Calculated properties

Compound & Symmetry & System & Functional & Remark & ¹⁷O A-tensor eigenvalue of smallest magnitude [MHz] & Principal component of A(¹⁷O) with the second-largest magnitude [MHz] & Largest-magnitude principal value of the ¹⁷O hyperfine tensor [MHz] & Core correction A1c to the ¹⁷O Fermi-contact hyperfine coupling [MHz] \\
\hline
α-Al2O3 & R-3c & Cl on O's site next to Y on Al's site, charge 0, spin 1/2, about C1 symmetry, nucleus: O with 3 Al at 1.80 to 1.91 Å and 1 Y at 2.16 Å, 2.16 Å from the atom with the most spin & HSE06 & this charge is never the stable one & 3.24 & 3.78 & -9.82 & 2.49 \\